Computed values

At the GGA-PBEsol level, MoPt3Pd3 [P6_3/m] shows a V/N of 14.8 Å³/atom.
According to r²SCAN, the (010) surface of TaNbAu2 [Cmm2] (4.2 Å film) has a calculated E_gap of 0.00 eV.
At the PBEsol+DMFT level, a neutral Fe-site vacancy (VFe) in LaMnFeSi2 [I-4m2] (supercell size: 25 atoms) shows a largest local d moment surviving at long times in the paramagnet of 2.921 μ_B and a maximum instantaneous local moment of a d shell of 3.226 μ_B.
At the GGA-PBEsol level, Ru substituting for Co (9-fold site) in HfCoAl [P31m] (1 in 9) shows a N(E) within ~0.4 eV of E_F of 0.697 states/eV per atom.
At the GGA-PBEsol level, a substitutional Cu impurity at the Au site (CuAu) in CaLaAuZn [F-43m] (sublattice concentration 1/8) shows a ΔE_sub of 1.46 eV.
At the r2SCAN+rVV10 level, a (110)-oriented surface of WRh [P4/mmm] (slab thickness = 7.7 Å) shows a work function of 4.77 eV.
At the r²SCAN level, a neutral C interstitial in ZrCoC [P-62m] (27-atom cell, from the pure elements) shows a defect formation energy of 0.15 eV.
According to r²SCAN, ordered Cu3VS2Te1.5Se0.5 [Cm] has a V/N of 22.0 Å³/atom.
At the SCAN+rVV10 level, Mg3VRh4 [P4/mmm] (remark: doubtful: it includes the strain energy of another functional's geometry) shows a formation energy from the elements of -0.56 eV per atom.
At the HSE06 level, a (10-10)-oriented surface of CuPd6AuSn4 [P-3m1] (slab thickness = 3.9 Å) (remark: doubtful: it includes the strain energy of another functional's geometry) shows a surface energy per unit area of 1.08 J/m^2.
According to PET-OMat-S (machine-learned potential), the (010) surface of PdAuAg4 [C2/m] (4.1 Å film) has a surface energy per unit area of 0.96 J/m^2.
According to LDA, a neutral Zn-site vacancy (VZn) (site 2 of 3) in Mg2Zn5Te7 [Imm2] (28-atom cell, chemical potentials of the pure elements) (remark: doubtful: it includes the strain energy of another functional's geometry) has a defect formation energy of 2.61 eV.
At the r²SCAN level, a (11-20)-oriented surface of La3ZnN [R-3c] (slab thickness = 14.1 Å) shows an avg. NN distance r_NN of 2.594 angstrom, a height difference between the highest and lowest nuclei in the film of 13.13 angstrom and a min. internuclear distance of 2.285 angstrom.
At the r²SCAN level, a (110)-oriented surface of ScZrSe [P4/nmm] (slab thickness = 10.7 Å) shows a N(E) within ~0.2 eV of E_F of 0.835 states/eV per atom.
According to TASK, Mg3GeSi4N8 [C2] has a calculated widest band gap in the vicinity of the Fermi level of 1.358 eV and a calculated occupied-unoccupied gap of 0.662 eV.
According to RS-DDH, a neutral In-site vacancy (VIn) (site 2 of 2) in CuIn2Se3Cl [P1] (supercell size: 35 atoms) has a calculated occupied-unoccupied gap of 1.221 eV, a M_tot per cell of 1 μ_B and a maximum atom-resolved spin moment of 0.310 μ_B.